formula  system  method  result
solute B(OH)₂-OSi(OH)₃ in liquid H2O  initial state, bond at the dash not yet attacked  ωB97M-V/SMD//B3LYP-D4  Wiberg index of the scissile B–O bond to the leaving group 0.94; intrinsic atomic orbital (IAO) charge on the B center 0.99 e; intrinsic atomic orbital (IAO) charge of the departing oxygen -0.89 e; E_HOMO -11.565 eV; LUMO energy level (E_LUMO, potentially a diffuse state) 0.490 eV
the second intermediate in the aqueous cleavage of the B-O bond of B(OH)2-OB(OH)2 (a cluster model of B2O3) by H3PO4  3 further explicit waters, etchant at 1 mol/L, associative path; at this point: adduct  ωB97M-V/SMD//B3LYP-D4  Wiberg index of the scissile B–O bond to the leaving group 0.49; intrinsic atomic orbital (IAO) charge on the B center 0.90 e; intrinsic atomic orbital (IAO) charge of the departing oxygen -0.64 e